First-principles data

w-aluminum nitride, boron at the aluminum position, neutral, 1e20 defects/cm³, averaged over directions
functional: HSE06 (partly with r2SCAN force constants) + T-matrix and Boltzmann transport
remark: the same calculation in r2SCAN missed its lab check
lattice thermal conductivity at 300 K with defect scattering from the mass difference only: 293 W/m·K
lattice thermal conductivity κ_L at 300 K including only the force-constant perturbation of the defect: 266 W/m·K